SevenNet-l3i5+D3(BJ) (machine-learned potential) run on CaGeF6 [Fm-3m] finished: volume = 17 Å³ per atom
PBEsol+SOC run on Nb2MoAu [Fm-3m] finished: volume = 17 Å³ per atom
DD-RSH-CAM run on RbCsI2O6 [Pm] finished: calculated minimum direct band gap = 5.052 eV
PBEsol+SOC run on TiMnAu4 [C2/m] finished: calculated energy band gap = 0.0 eV
HSE12s run on Y2MgAl [P4/mmm] finished: bulk modulus = 54 GPa
r2SCAN+D3(BJ)-ATM run on ZnCdP4 [Pc] (remark: doubtful) finished: directional harmonic mean hole mass ⟨1/m_h*⟩⁻¹ = 0.596 mₑ
hybrid DFT (HSE06) run on NbP [Pnma] finished: near-Fermi-level density of states (DOS, window half-width ≈ 0.2 eV) = 0.306 states/eV per atom
DFT (LDA) run on Mg3CdO4 [P-43m] finished: volume = 12 Å³ per atom